First-principles data

Ruddlesden-Popper Ba4Zr3O10, (001) film at -2% biaxial strain, space group Cmce by r²SCAN+rVV10 (remark: not checked against measurements; the Ruddlesden-Popper cell can't hold tilts that may lower it) => effective coordination number of Zr 6, largest displacement of Zr from its ideal site 0.03 Å, largest displacement of O from its ideal site 0.26 Å
ZrO2 in the polar orthorhombic phase (space group Pca2_1, No. 29) with uncompensated V_O on 3.12% of O sites, epitaxially constrained to the polar phase's +2% biaxially strained (001) plane, in its own most stable orientation, Zr32O62 cell by r²SCAN+rVV10 => effective coordination number of Zr 6.4, mean bond length of Zr 2.153 Å, effective coordination number of O 3.3, mean bond length of O 2.153 Å